| Crystal | Symmetry | System | Functional | Average outward displacement of the defect's nearest neighbors [angstrom] | Maximum change in position of a host atom [angstrom] |
|---|---|---|---|---|---|
| Ga4 In1 N5 | I-4 | neutral N-site vacancy (next to 4 Ga), supercell of 30 atoms | DFT-r2SCAN | -0.009 | 0.014 |
| Nb1 Se2 Te2 W1 | P-6m2 | neutral W-site vacancy, supercell of 24 atoms | rev-vdW-DF2 | -0.083 | 0.123 |
| manganese disulfide (MnS2) | Pa-3 | neutral S-site vacancy, supercell of 24 atoms | DFT-PBEsol | 0.021 | 0.141 |
| Co1 Si2 Ti1 Zr1 | I-4m2 | neutral Si antisite on the Ti site, supercell of 25 atoms | DFT-PBEsol | -0.057 | 0.088 |
| Al1 As3 Ga2 | Cm | neutral Ga antisite on the Al site, supercell of 36 atoms | DFT-r2SCAN | 0.002 | 0.004 |
| Mg2 O3 Zn1 | P-3m1 | neutral O-site vacancy (site 3 of 4), supercell of 48 atoms | DFT (LDA) | 0.012 | 0.013 |
| Ge3 N8 Si3 | P-6 | neutral Ge antisite on the Si site, supercell of 28 atoms | DFT-PBEsol | 0.077 | 0.087 |
| lanthanum oxyselenide (La2O2Se) | P-3m1 | neutral Se-site vacancy, supercell of 30 atoms | DFT-PBEsol | -0.014 | 0.022 |